Calculated properties

HfZrSn2S8 in #10, shear strain of +6.75% between the [100] and [010] directions
functional: HSE06+D3
calculated smallest direct gap: 1.646 eV
energy relative to the unstrained cell: 13.47 meV/atom
shear stress: 2.732 GPa

CoNi2Zn in #123
functional: PET-OMat-S (machine-learned potential)
remark: without LO-TO splitting
highest zone-center phonon: 270 cm⁻¹